Formula & Symmetry & System & Functional & Remark & Result \\
\hline
first transition state in the aqueous cleavage of the Ge-Ge bond of GeH(OH)2-GeH3 (a cluster model of germanium) by OH⁻ with N(CH3)4⁺ & - & 3 further explicit waters, etchant at 1 mol/L, its parts already together, associative path; at this point: Ge-O forms and 2 H transfers & ωB97M-V/SMD//B3LYP-D4 & - & Ge-Ge Wiberg bond order (bond to the leaving group) 0.94; intrinsic atomic orbital charge on the central Ge 1.02 e; intrinsic atomic orbital charge on the leaving Ge 0.24 e; Ge-O Wiberg bond order (forming bond) 0.21 \\
Cl at the W Σ3 (111) symmetric tilt GB with [1$\bar{1}$0] tilt axis (bcc) & - & solute coverage of one atom per 0.70 nm² & DFT (r2SCAN) & this method missed its lab check & segregation energy from a substitutional site in bulk W (negative if bound) (most stable site) -2.49 eV \\
Si(100)-2×1 fully covered by Br-Si-Si-Br dimers & - & one impact of a neutral 25 eV Br atom, incident along the surface normal, aim point 0.1 Å from the topmost Si, trajectory 0.77 Å from Br (2.1 Å above the top) and 0.10 Å from a top Si, T = 0 K, at peak force on the projectile & r2SCAN molecular dynamics & one trajectory, not a mean & force on the projectile 41.8 eV/Å; distance from the projectile to the nearest Br atom 1.67 Å; depth of the projectile (below the host's highest atom, negative above it) -3.38 Å; kinetic energy of the projectile 10.57 eV \\
HfZrO4 & P21 & Bi on Hf's site, an ordered alloy & G0W0@r2SCAN + r2SCAN relaxation energies & spin-orbit coupling matters here, and is left out; the host's gap may be too narrow; not converged with the cell's size; not checked against measurements & transition level above valence band (+1/-1) 1.90 eV \\
HfO$_2$ & - & Hf PKA, baddeleyite, monoclinic angle β = 99°, a < b < c, 7 O nearest neighbours, 192-atom box at 0 K, PKA kicked along [0.39 -0.19 -1], 57° off the direction to a bonded neighbour, path passing 1.2 Å from the O atom 3.5 Å in front, single trajectory with a 42.8 eV PKA & HSE06 on r2SCAN geometries & not checked against measurements & energy stored in the relaxed damage 2.88 eV \\
diffusion of the Si self-interstitial along the (114)[1-10] symmetric tilt grain boundary in C11b MoSi2 & - & - & RPBE & not checked against measurements & migration barrier in the easiest direction minus the bulk's, plus the segregation energy -3.17 eV \\
hydroxylated α-Al2O3(0001), with 15.3 bridging OH per nm² & - & C atom (bonded to 2 H, O and C; one of 5 alike) of intact adsorbed Nb(OEt)5, coverage 0.73 per nm² & PBEsol ΔSCF on r2SCAN+rVV10 geometries & not checked against measurements & core-level C 1s binding-energy shift (relative to C bonded to 2 H, O and C in gaseous Nb(OEt)5) -0.88 eV \\
amorphous LaAlO$_3$ network & - & one Ar atom, most favorable site in one cell, center to nearest glass atom 1.93 Å before insertion, shortest contact after insertion 2.83 Å for Ar–O & rev-vdW-DF2 on r2SCAN+rVV10 geometries & not checked against measurements; a learned potential made the glass; bonds of the glass change & solution energy (from the free gas, negative if bound) 1.01 eV \\
Ge(100) (2×1) dimer surface, one OH and one H per dimer, OH on the same-side atom of successive dimers & - & reaction O-H* + Zr(NMe2)4 → O-Zr(NMe2)3* + HNMe2 (first ligand exchange), 1.28 nm² supercell & r2SCAN+rVV10 & - & zero-point correction to the adsorption energy before reaction 0.02 eV; zero-point correction to the reaction energy (from the separated reactants to the separated products) 0.05 eV \\
amorphous In-Ga oxide (In:Ga = 3:1) & - & O atom (bonded to 3 In; 3.36 Å from the defect) at an O vacancy with one H 2.3 Å away (charge -1; as H on metal; the missing O was bonded to 4 In; the metals nearest to the vacant site are Ga at 1.6 Å, In at 2.2 Å, In at 2.3 Å, In at 2.6 Å and In at 3.7 Å) & LAK on r2SCAN geometries & such values missed their lab check; a learned potential made the glass; it may ionize in a larger cell; metals trap two of the electrons, and in HSE06 such forms are almost never as stable as charge +1 & quadrupole coupling C_Q of ¹⁷O 3.64 MHz \\
interstitial H in amorphous In-Ga-Zn oxide (In:Ga:Zn = 1:4:1) & - & 174-atom sample no. 8, Fermi level at the conduction band minimum, against ½H2 & HISS & a learned potential made the glass; the activation energy is too high, to judge by measurements & lowest formation energy plus long-range migration barrier (charge +1) 1.13 eV \\
rutile SnO$_2$ & No. 136 & point defect Sr$_{\mathrm{Sn}}$ & DD-RSH-CAM & a further charge may be stable & highest stable charge 2 e \\
4H-SiC & - & Mg$_{\mathrm{Si}}$–P$_{\mathrm{C}}$ pair, 4H, charge +1, S = 1, quasi-cubic C and Si sites, approx. Cs symmetry & PBEsol on HSE06 geometries & such values missed their lab check; not corrected for spin contamination; D's sign means little & zero-field splitting D (spin-spin part only) 1363 MHz; size of the zero-field splitting E (spin-spin part only) 425 MHz \\
(CH$_3$)$_3$CNH$_2$(ads) → CH$_3$C(CH$_2$)(CH$_3$)NH$_2$(ads) + H(ads) on Mo(110) at an O precoverage of 10.7 nm⁻² & - & supercell area of 1.12 nm² & harmonic transition-state theory on rev-vdW-DF2 & this method missed its lab check on clean surfaces' barriers; the layer has a lower arrangement that the search missed; the layer rearranges into a higher form than its reference, and a lower one may exist; may be too fast, as any rise to the separated fragments isn't counted & log10 of the forward rate constant in s⁻¹ (200 °C) 3.0; log10 of the forward rate constant in s⁻¹ (300 °C) 4.6; log10 of the forward rate constant in s⁻¹ (400 °C) 5.8 \\
monoclinic ZrO$_2$ & - & F$_{\mathrm{O}}$–Hf$_{\mathrm{Zr}}$ pair, charge +1, on the O site with 3 Zr at 2.05 to 2.16 Å, atom: F with 1 Hf at 2.15 Å, 2 Zr at 2.21 to 2.31 Å and 6 O at 2.51 to 2.78 Å, part of the defect & DFT (r2SCAN) & - & Bader charge of F (ground state) -0.80 e \\
shorted capacitor of tetragonal (P4mm) PbTiO$_3$ (001) on SrO-ended SrRuO$_3$(001) and under Ag(001) & - & 17-cation-plane film with TiO$_2$ terminations, cubic-perovskite SrRuO$_3$ and fcc Ag matched to the film in-plane lattice, sharp interfaces, single domain, P pointing toward the bottom interface & r2SCAN+rVV10 & not checked against measurements; the top electrode is strained by up to 5.0% & out-of-plane strain in the film's middle (relative to the bulk at the same in-plane lattice) -2.7 % \\